DFT (PBE) gives Al4As2S3 in P-6m2, No. 187 a single-crystal elastic constant C44 of 0.92 GPa and an ω_max(Γ) of the simulation cell of 367.8 cm^-1. DFT (PBE) predicts that ordered In0.25Al0.75As0.5Sb0.5 in Pmm2, No. 25 has an electron effective mass m* of 0.06 m0. hybrid DFT (HSE06) predicts that the (100) facet of TiSrBaO4 in I4mm, No. 107 (9.8 Å thick film) has an electron affinity χ of 1.5 eV. DFT (PBEsol) gives the (001) facet of SrSi2 in P4332, No. 212 (9.7 Å thick film) a work function φ of 3.6 eV. DFT (PBE) gives a (010) film of VTiS2 (approximately 12 Å thick, indexed in the ordered unit cell, with Hf on the outermost Ti sites) a work function φ of 3.6 eV. DFT (PBE) gives the (010) surface of ScAlN2 in Cm (10.1 Å film) a calculated minimum direct band gap of 2.496 eV. DFT (r2SCAN) predicts that ordered In0.5Ga0.5P in Pmn21, No. 31 has a volume per atom of 23 A^3/atom. DFT (PBEsol) predicts that ordered Sn0.2Ge0.8 in C2/m, No. 12 has a ΔHf of 0.0 eV/atom. DFT (PBEsol) gives Hg substituting for B in Mg3B2O6 in Pnnm (12.5% Hg) a length of lattice vector a of 4.632 angstrom, a lattice parameter b of 5.444 angstrom, a cell parameter along the c axis of 8.530 angstrom, a mean distance between the dopant and its 3 nearest neighbours of 2.047 angstrom and a ΔV_atom/V_atom of 4.856 %. DFT (PBEsol) gives a neutral missing B atom (site 2 of 3) in Al2FeB6 in C2/m, No. 12 (calculated in a cell of 27 atoms) a mean outward displacement of first-shell atoms from the defect site of 0.008 angstrom and a largest displacement of a host atom of 0.152 angstrom. PET-OMAD-S+D3(BJ) (machine-learned potential) predicts that BiSb3Se3Te3 in Cm, No. 8 (remark: without LO-TO splitting) has a highest optical phonon frequency at Γ of 179 cm^-1. HSE06@PBE gives the (11-20) surface of CdZnTe2 in P3m1 (6.8 Å film) an electron affinity χ of 3.4 eV. vdW-DF2 predicts that a neutral missing Zn atom (site 1 of 4) in ZnS in R3m, No. 160 (calculated in a cell of 32 atoms) (remark: doubtful) has a total magnetic moment per cell of 0.296 μ_B and a maximum local spin moment of 0.077 μ_B. DFT (PBEsol) gives the (001) facet of rock-salt MnO (4.3 Å thick film) (remark: not the ground state) a work function φ of 3.1 eV. DFT (PBE) gives a neutral missing Ge atom (next to 1 C) in Ge2SiC in P3m1, No. 156 (vs. pure elements, 32 atoms/cell) (remark: doubtful: it includes the strain energy of another functional's geometry) a formation energy E_f of -1.5 eV. DFT (r2SCAN) gives a sheet of BiPb3Sb5Te12 (remark: doubtful: the cell and its end members may not have kept one structure) a mixing enthalpy ΔH_mix with respect to PbBi2Te4 and PbSb2Te4 in the same 2D structure of -0.341 meV atom⁻¹.